Crystal & System & Theory & Remark & d(F–Si) of the new bond in the product [Å] & d(Si–O) of the new bond in the product [Å] \\
\hline
a-SiO$_2$, 1.4 free OH per square nanometre & ligand transfer O* + SiF4 → O-SiF3* + F*, which hands F to a top Si atom (originally bonded to 4 O), 1.45 nm² slab cell & r2SCAN+rVV10 & one patch of a glass that a learned potential made; the site is in a strained three-membered ring; the surface is metastable, as it has a lower form & 1.60 & 1.60 \\